r2SCAN+rVV10 run on Ba2NiZn (space group R3m) finished: energy barrier for interlayer sliding = 0.65 meV/Å², energy barrier for interlayer sliding at the more resistant gap if two exist = 0.65 meV/Å²